chalcopyrite AlAgS2, -2% uniaxial strain along [001]; PBEsol; energy relative to the unstrained structure 0.913 meV per atom; stress along the uniaxial loading direction (positive for tension) -0.689 GPa